When the reaction SiH3(NiPr2) → SiH3* + NiPr2* (dissociative adsorption) on bare Ge(100), with buckled dimers (p(2×2)) (1.28 nm² cell) is calculated with r2SCAN+rVV10 (remark: not checked against measurements), the adsorption energy prior to reaction, negative for binding is -0.96 eV, the overall reaction energy, from the separated reactants to the product is -1.09 eV and the E_rxn at the most stable site found (product vs. separated reactants) is -1.54 eV.